First-principles data

When GaZn12Au6 (space group R-3) is calculated with r²SCAN, the imaginary part of the dielectric constant due to interband transitions at 3 eV is 13 and the imaginary part of the dielectric constant due to interband transitions at 5 eV is 3.3.

We ran r²SCAN on HfTiSi2 (space group Pmn21) and found that its imaginary part of the dielectric constant due to interband transitions at 0.5 eV is 71, its imaginary part of the dielectric constant due to interband transitions at 0.75 eV is 47, its imaginary part of the dielectric constant due to interband transitions at 1 eV is 38, its imaginary part of the dielectric constant due to interband transitions at 1.25 eV is 31, its imaginary part of the dielectric constant due to interband transitions at 1.5 eV is 26 and its imaginary part of the dielectric constant due to interband transitions at 2 eV is 18.

When PuAl2 (space group Fd-3m) is calculated with r²SCAN, the imaginary part of the dielectric constant due to interband transitions at 0.5 eV is 80, the imaginary part of the dielectric constant due to interband transitions at 0.75 eV is 53, the imaginary part of the dielectric constant due to interband transitions at 1 eV is 38, the imaginary part of the dielectric constant due to interband transitions at 1.25 eV is 34, the imaginary part of the dielectric constant due to interband transitions at 1.5 eV is 26 and the imaginary part of the dielectric constant due to interband transitions at 2 eV is 20.

We ran r²SCAN on Zn17Th2 (space group R-3m) and found that its imaginary part of the dielectric constant due to interband transitions at 0.5 eV is 60, its imaginary part of the dielectric constant due to interband transitions at 0.75 eV is 51, its imaginary part of the dielectric constant due to interband transitions at 1 eV is 47, its imaginary part of the dielectric constant due to interband transitions at 1.25 eV is 46, its imaginary part of the dielectric constant due to interband transitions at 1.5 eV is 49 and its imaginary part of the dielectric constant due to interband transitions at 2 eV is 38.